monoclinic BrClCs2F4 (space group P2/m, no. 10) | DFT-r2SCAN | mean distance from Cl to its 2 nearest neighbours 1.872 Å | mean distance from Br to its 2 nearest neighbours 1.971 Å
monoclinic Br4Cl2CsLiTe (space group C2, no. 5) | DFT-r2SCAN | mean distance from Cl to its 2 nearest neighbours 2.551 Å | mean distance from Br to its 2 nearest neighbours 2.748 Å
monoclinic Ag4Br2Cl3I3 (space group Cm, no. 8) | r²SCAN+D3(BJ) | mean distance from Cl to its 2 nearest neighbours 2.516 Å | mean distance from I to its 2 nearest neighbours 2.748 Å
monoclinic AsBrCl2Zn3 (space group Pm, no. 6) | DFT-r2SCAN | mean distance from Cl to its 2 nearest neighbours 2.457 Å | mean distance from Br to its 2 nearest neighbours 2.433 Å
triclinic BrCl5GaLuRb2 (space group P1, no. 1) | DFT-PBEsol | mean distance from Cl to its 2 nearest neighbours 2.741 Å
orthorhombic Br3Cl3Cs2Li4 (space group I222, no. 23) | DFT-HSE06 | mean distance from Cl to its 2 nearest neighbours 2.411 Å